DFT results

hexagonal WSi2 [P6222], Mg substituting for W, 1 in 9 by PBEsol -> computed occupied-unoccupied gap 0.000 eV
monoclinic ordered Sn$_{0.8}$Ge$_{0.2}$Te [No. 12], neutral Sn on the Te site (site 2 of 3), supercell of 30 atoms by PBEsol -> computed occupied-unoccupied gap 0.000 eV
Hf2ZrTiSe8 [P3m1] by BEEF-vdW -> computed occupied-unoccupied gap 0.097 eV
orthorhombic Mg$_{2}$BiAsO$_{6}$ [No. 63], O-site P (3-fold site), 4.17% P doping by HSE06 -> computed occupied-unoccupied gap 1.957 eV, net spin magnetisation per cell 1 μ_B, largest atomic spin magnetic moment 0.338 μ_B
monoclinic Na$_{3}$InP$_{2}$O$_{8}$ [No. 12], P-site Sn, substituted fraction x = 1/8 by evGW0@r²SCAN -> computed occupied-unoccupied gap 3.604 eV
hexagonal tungstic oxide [No. 191], W-site Ag, substituted fraction x = 1/6 by HSE06 (remark: doubtful: a hybrid seldom loses a moment, so this one has probably kept a false state from its start) -> computed occupied-unoccupied gap 0.000 eV, net spin magnetisation per cell 0.000 μ_B, largest atomic spin magnetic moment 0.167 μ_B
chalcopyrite silver indium ditelluride, In-site W, substituted fraction x = 1/8 by PBEsol -> computed occupied-unoccupied gap 0.000 eV, computed largest E$_{g}$ near the Fermi energy 0.208 eV [measured: undoped AgInTe2 (I-42d): band gap = 0.93 eV]
Th3P4-type Th$_{3}$As$_{4}$ by PBEsol -> computed occupied-unoccupied gap 0.147 eV